barium chlorate [Fdd2]; r²SCAN (remark: without LO-TO splitting); highest zone-center phonon: 1030 cm⁻¹
MgCl2·2H2O [C2/m]; r2SCAN+rVV10 (remark: without LO-TO splitting); highest zone-center phonon: 3598 cm⁻¹